Computed values

MgUB2O7 in Pbcm, No. 57; r²SCAN; √⟨u²⟩ per Cartesian component for Mg at 0 K: 0.050 Å; √⟨u²⟩ per Cartesian component for U at 0 K: 0.028 Å; √⟨u²⟩ per Cartesian component for B at 0 K: 0.055 Å; √⟨u²⟩ per Cartesian component for O at 0 K: 0.063 Å
KNH2 in P2_1/m, No. 11; r2SCAN+rVV10; √⟨u²⟩ per Cartesian component for K at 0 K: 0.066 Å; √⟨u²⟩ per Cartesian component for N at 0 K: 0.083 Å; √⟨u²⟩ per Cartesian component for H at 0 K: 0.165 Å
Sr2CaO3 in P-3m1, No. 164; r²SCAN; √⟨u²⟩ per Cartesian component for Sr at 0 K: 0.038 Å; √⟨u²⟩ per Cartesian component for Ca at 0 K: 0.047 Å; √⟨u²⟩ per Cartesian component for O at 0 K: 0.060 Å
pyrite-type PdSe2; r²SCAN; √⟨u²⟩ per Cartesian component for Pd at 0 K: 0.041 Å; √⟨u²⟩ per Cartesian component for Se at 0 K: 0.043 Å
Rb2ZrF6 in P-3m1, No. 164; r²SCAN; √⟨u²⟩ per Cartesian component for Rb at 0 K: 0.053 Å; √⟨u²⟩ per Cartesian component for Zr at 0 K: 0.041 Å; √⟨u²⟩ per Cartesian component for F at 0 K: 0.078 Å
BaMo2O4(PO4)2 in P2_1/c, No. 14; r²SCAN; √⟨u²⟩ per Cartesian component for Ba at 0 K: 0.042 Å; √⟨u²⟩ per Cartesian component for Mo at 0 K: 0.035 Å; √⟨u²⟩ per Cartesian component for P at 0 K: 0.040 Å; √⟨u²⟩ per Cartesian component for O at 0 K: 0.060 Å
Ba4CaCu3O9 in Pm-3n, No. 223; r²SCAN; √⟨u²⟩ per Cartesian component for Ba at 0 K: 0.036 Å; √⟨u²⟩ per Cartesian component for Ca at 0 K: 0.042 Å; √⟨u²⟩ per Cartesian component for Cu at 0 K: 0.039 Å; √⟨u²⟩ per Cartesian component for O at 0 K: 0.066 Å
Ni7PtSi8 in P-1, No. 2; r²SCAN; √⟨u²⟩ per Cartesian component for Ni at 0 K: 0.040 Å; √⟨u²⟩ per Cartesian component for Pt at 0 K: 0.028 Å; √⟨u²⟩ per Cartesian component for Si at 0 K: 0.047 Å